{"formula": "Mo1 Si6 Ta1 W1", "sg": "I4mm, tetragonal", "xc": "r²SCAN", "average DOS within approximately ±0.4 eV of the Fermi level [states/eV per atom]": 0.192}
{"formula": "Hf2 Te6 Ti1", "case": "neutral hafnium-site vacancy (V_{Hf}) in a sheet, 27 atoms per supercell", "xc": "HSE", "remark": "doubtful", "average DOS within approximately ±0.4 eV of the Fermi level [states/eV per atom]": 0.315}
{"formula": "K2OsBr6", "sg": "Fm-3m", "case": "neutral Br-on-Os antisite, 36-atom cell", "xc": "GGA-PBEsol", "average DOS within approximately ±0.4 eV of the Fermi level [states/eV per atom]": 0.521, "spin polarisation of the electronic states near the Fermi level [%]": -52.81, "net spin magnetisation per cell [Bohr magnetons]": 5.08, "largest local spin magnetic moment μ_spin [Bohr magnetons]": 1.400}
{"formula": "Cu13 Pd3", "sg": "Amm2, orthorhombic", "xc": "HSE12", "average DOS within approximately ±0.4 eV of the Fermi level [states/eV per atom]": 0.194}
{"formula": "ordered Ag3Ga0.5Al0.5", "sg": "P4/mmm, tetragonal", "case": "substitutional lithium on the silver site (Li_{Ag}) (next to 8 Ag and 4 Ga), on 1 of 24 sublattice sites", "xc": "HSE", "average DOS within approximately ±0.4 eV of the Fermi level [states/eV per atom]": 0.257}
{"formula": "fluorite-type AuIn2", "case": "substitutional germanium on the indium site (Ge_{In}), on 1 of 16 sublattice sites", "xc": "WC", "average DOS within approximately ±0.4 eV of the Fermi level [states/eV per atom]": 0.333}
{"formula": "Hf6 Sb2 V1", "sg": "P-62m, hexagonal", "xc": "OFR2", "average DOS within approximately ±0.4 eV of the Fermi level [states/eV per atom]": 0.760}
{"formula": "Sc3 Te4", "sg": "Pbam, orthorhombic", "case": "substitutional iodine on the tellurium site (I_{Te}) (4-fold site), on 1 of 16 sublattice sites", "xc": "GGA-PBEsol", "average DOS within approximately ±0.4 eV of the Fermi level [states/eV per atom]": 0.459}